First-principles data

the reaction (CH3)2NNH2* → N(CH3)2* + NH2* on Rh(111) by optB88-vdW//rev-vdW-DF2 (remark: the same calculation in rev-vdW-DF2 missed its lab check) => forward activation barrier from the adsorbed reactant 0.33 eV, energy of the activated complex relative to the reactant in the gas phase -1.40 eV
the reaction Ru(chd)(CO)3* → Ru(chd)(CO)2* + CO* on Ru(0001) precovered with 7.5 O per nm², 1.59 nm² cell, chd: 1,3-cyclohexadiene by r²SCAN+rVV10//rev-vdW-DF2 (remark: the same calculation in rev-vdW-DF2 missed its lab check on clean surfaces' barriers) => forward activation barrier from the adsorbed reactant 0.35 eV, energy of the activated complex relative to the reactant in the gas phase -2.73 eV, transition-state destabilisation relative to the clean surface, both energies referenced to the gas (positive = less stable) 1.43 eV
the reaction HCOOH* → COOH* + H* on Mo(321) by r²SCAN+rVV10//rev-vdW-DF2 (remark: the same calculation in rev-vdW-DF2 missed its lab check) => forward activation barrier from the adsorbed reactant 0.30 eV, energy of the activated complex relative to the reactant in the gas phase -1.75 eV
CHCHCHCCCHO* dissociation to CCHCHCCCHO* + H* at the (211) surface of iridium by RPBE//rev-vdW-DF2 => forward activation barrier from the adsorbed reactant 0.84 eV